Computed values

According to optB86b-vdW, a neutral Bi interstitial in Sc6PtBi2 [P31m] (27-atom cell, from the pure elements) (remark: doubtful: it includes the strain energy of another functional's geometry) has a defect formation energy of 0.99 eV.

According to r²SCAN, Cd4HgS3Se2 (010) [#160] (6.3 Å film) has an ionisation energy of 5.93 eV.

According to HISS, MgCu2GeSe4 (100) [#121] (14.3 Å film) has an electron affinity χ of 5.24 eV.

At the PET-OMat-S (machine-learned potential) level, Ca4MgIn3 [R-3m] shows an isotropic shear modulus μ (Hill approximation) of 18.30 GPa, a Hill-averaged Young's modulus of 46.06 GPa, a single-crystal elastic constant C11 of 68.91 GPa, a single-crystal elastic constant C12 of 18.07 GPa, a single-crystal elastic constant C13 of 8.25 GPa and a single-crystal elastic constant C33 of 79.03 GPa.

According to r²SCAN, Be4SbAsN6 [#8] has a bulk modulus of 186 GPa.

At the r²SCAN level, CuSn2GaO4 (100) [#12] (11.3 Å film) shows an ionisation energy of 4.71 eV.

According to HSE06, ZrCrGe (10-10) [#189] (11.7 Å film) (remark: doubtful) has a work function of 3.70 eV.

At the OFR2 level, SnTaVS6 [#8] (remark: doubtful: it includes the strain energy of another functional's geometry) shows a ΔE_f of -0.87 eV atom⁻¹.

At the PBEsol level, a (110)-oriented slab of CaPdBi (about 7 Å thick, with Sr for the outermost Ca) (remark: doubtful) shows a near-Fermi-level density of states (DOS, window half-width ≈ 0.2 eV) of 0.706 states/eV per atom.

According to r²SCAN, Bi incorporated on the Sn sublattice (Bi_Sn) in YZnSn [#194] (1 in 12) has a substitution energy E_sub of 0.46 eV.

At the r²SCAN level, Sc5CO5 (100) [#12] (9.4 Å film) shows a mean distance to the closest neighbouring atom of 2.087 Å, a vertical distance between the film's topmost and bottommost nuclei of 7.960 Å and a minimum interatomic distance of 2.042 Å.

According to HSE06, a neutral Te interstitial in MgCd5Te6 [R3] (24-atom cell, from the pure elements) (remark: doubtful: it includes the strain energy of another functional's geometry) has a defect formation energy of 1.58 eV.

According to PBEsol, P substituting for S (next to 1 Hf and 2 Zr) in a sheet of HfZrTaS6 (1 in 18) has a substitution energy E_sub of 1.96 eV.

At the LAK level, cubic CsCdCl3 shows an electron band mass of 0.29 mₑ.

According to r²SCAN, Al2BiSbO8 (100) [#65] (9.6 Å film) has a mean distance to the closest neighbouring atom of 1.917 Å, a vertical distance between the film's topmost and bottommost nuclei of 8.893 Å and a minimum interatomic distance of 1.818 Å.

According to PET-MAD-S 1.6 (machine-learned potential), a neutral vacancy on the Zr sublattice (V_Zr) in ScZrPd4Ga2 [#187] (32-atom cell, from the pure elements) has a defect formation energy of 3.57 eV.